Calculated properties

At the PBE0-D3(BJ)//ωB97X-D3(BJ) level, the gas-phase dissociative ionization e⁻ + WF6(SMe2) → WF5(SMe2)⁺ + F + 2 e⁻ (remark: not checked against measurements) shows an E_th (thermochemical, 0 K) of 11.66 eV.
According to ωB97M-V//ωB97X-D3(BJ), the gas-phase dissociative ionization e⁻ + AgCl(PMe3) → Ag(PMe3) + Cl⁺ + 2 e⁻ (remark: not checked against measurements) has an E_th (thermochemical, 0 K) of 17.61 eV.
At the B2GP-PLYP-D3(BJ)//ωB97X-D3(BJ) level, the gas-phase dissociative ionization e⁻ + RuFCl2 → RuCl2 + F⁺ + 2 e⁻ (remark: not checked against measurements; an electronic state is unsure) shows an E_th (thermochemical, 0 K) of 20.61 eV.
According to r²SCAN-D4//ωB97X-D3(BJ), electron-impact cracking of TaS2 gas to TaS⁺ + S + 2e⁻ (remark: not checked against measurements; a ground state's spin is unsure) has an E_th (thermochemical, 0 K) of 12.90 eV.